Calculated properties

Calculations on InAl3P3Sb (R3m) with PBEsol yield an energy of formation of -0.3 eV/atom.
Calculations on Ca4Au4Bi3As (Imm2) with vdW-DF3-opt2 yield an energy of formation of -0.7 eV/atom.
Calculations on Fr2BiP2 (Fmmm) with r2SCAN yield an energy of formation of -0.4 eV/atom.
With PBEsol, we obtain for NaICl (P1) an energy of formation of -1.2 eV/atom.
With PET-OMAD-S (machine-learned potential), we obtain for Mo3Rh (Pm-3n) an energy of formation of 0.0 eV/atom.
With r2SCAN, we obtain for HfTaB2 (Amm2) an energy of formation of -0.8 eV/atom.
Calculations on Zr2AgIn (Cmmm) with RPA@r²SCAN yield an energy of formation of -0.2 eV/atom.
Calculations on TlFeS2 (C2/m) with PET-OMat-S (machine-learned potential) (remark: not the ground state) yield an energy of formation of -0.4 eV/atom.
Calculations on CsMgP (P4/nmm) with PBEsol yield an energy of formation of -0.7 eV/atom.
Calculations on SrCu2SiTe4 (I222) with r2SCAN yield an energy of formation of -0.5 eV/atom.
Calculations on Sr2NiCuSb2 (P-6m2) with r²SCAN+rVV10 yield an energy of formation of -0.8 eV/atom.
Calculations on Ti3Ta2NbV3Ru3 (Cmm2) with optB86b-vdW (remark: doubtful: it includes the strain energy of another functional's geometry) yield an energy of formation of -0.3 eV/atom.
Calculations on In6P3SbAs2 (Cm) with HSE06 yield an energy of formation of -0.3 eV/atom.
Calculations on La3Tl3S3Te2Se (Cm) with r2SCAN yield an energy of formation of -1.6 eV/atom.
With r2SCAN, we obtain for beryllium telluride (BeTe) (P4_2/mnm) an energy of formation of -0.4 eV/atom.
Calculations on YTeO (Cmce) with r²SCAN+D3(BJ) yield an energy of formation of -2.5 eV/atom.
With PBEsol, we obtain for Pt4Al3GaGe4 (P-43m) an energy of formation of -0.6 eV/atom.
Calculations on LaYBi2 (R-3m) with MACE-MPA-0 (machine-learned potential) yield an energy of formation of -1.0 eV/atom.
Calculations on Ag2ZnGa (Cmmm) with BEEF-vdW yield an energy of formation of 0.0 eV/atom.
Calculations on Ti2MoNi (P4/mmm) with r2SCAN yield an energy of formation of -0.3 eV/atom.
With LDA, we obtain for Sc2InAlC (P4/mmm) an energy of formation of -0.6 eV/atom.
Calculations on CaLiYIn (F-43m) with RPA@r²SCAN yield an energy of formation of -0.3 eV/atom.
With r2SCAN, we obtain for Mg3Ir2Cu (Cmmm) an energy of formation of -0.3 eV/atom.
Calculations on Pt2In2B (Immm) with r2SCAN yield an energy of formation of -0.2 eV/atom.